Calculations on a sheet of alpha-GeSe in Pnma (3 layers) with LDA yield a cleavage energy E_cl of 0.46 J m⁻².